Calculated properties

According to r²SCAN, GdNb2O6 (space group P-1, No. 2) has a crystallographic density D_x of 5.87 g/cm³, a decomposition energy (negative if stable) of 88 meV/atom and a crystal binding energy relative to isolated atoms of 6.89 eV atom⁻¹.

According to r²SCAN, a (0001)-oriented MnCo2Si2 surface (space group P-3m1, No. 164) has a surface formation energy of 1.56 J m⁻².

At the r²SCAN level, GdRu2Si (space group Cmcm, No. 63) shows a mean formation energy of a set of vacancies of 1.78 eV.

According to r²SCAN, MoGaGe (space group Pnma, No. 62) has a formation energy of 0.00 eV atom⁻¹.

At the r²SCAN level, TaW2Mo2 (space group I4/mmm) shows a crystallographic density D_x of 15.25 g/cm³, a decomposition energy (negative if stable) of -5 meV/atom, a crystal binding energy relative to isolated atoms of 7.14 eV atom⁻¹ and an electronic DOS g(E_F) of 0.30 per eV per atom.

At the the study of a defect (r2SCAN, against HSE06's band edges, with one trapped carrier's self-interaction removed) level, a Ge atom occupying an As lattice site (Ge_As) in MgGa2SiAs4 (space group I-42m, No. 121) shows an E_form (mid-gap Fermi level, growth conditions favoring the defect) of 1.12 eV.

According to r²SCAN, Pt8Ge5As3Se8 (space group P1, No. 1) has a decomposition energy (negative if stable) of 52 meV/atom, a crystal binding energy relative to isolated atoms of 4.42 eV atom⁻¹ and an electronic DOS g(E_F) of 0.36 per eV per atom.

According to r2SCAN+rVV10, LiTlBr4 (space group P2_1/c, No. 14) has a magnetic moment per atom of 0.00 μB/atom.

According to r²SCAN, the dilute limit of Cu doping in ordered Ta0.25Nb0.75N (space group P-6m2, No. 187) has an E_sol(Cu) of 2.47 eV, a solution energy of Cu at the solubility limit of 2.47 eV, a change in crystal volume on incorporating a single copper impurity of -2.1 Å^3 and a heat of solution at saturation minus that from the element of 0.00 eV.

According to r²SCAN, Ag3AuRu2(SO4)6 (space group C2/m, No. 12) has a formation energy of -1.08 eV atom⁻¹.

According to r²SCAN, a (0001)-oriented Ru3Al surface (space group P6_3/mmc, No. 194) has a work function of 4.79 eV.

At the r²SCAN level, Sr16PtTe15O64 (space group P2, No. 3) shows a crystallographic density D_x of 5.10 g/cm³, a decomposition energy (negative if stable) of 14 meV/atom and a crystal binding energy relative to isolated atoms of 4.53 eV atom⁻¹.

According to r2SCAN+U, BaY2MnO5 (space group Pnma) has a shear modulus of 66 GPa and a tensile modulus of 169 GPa.

At the r2SCAN+rVV10 level, Cs4NaBiNbO3 (space group Cmc2_1, No. 36) shows an atomic volume of 37.7 Å^3/atom.

At the r²SCAN level, Mg4InGa7Te16 (space group P1) shows a magnetic moment per atom of 0.00 μB/atom.

According to r²SCAN, Ti2InSnC (space group R3m, No. 160) has a formation energy of -0.61 eV atom⁻¹.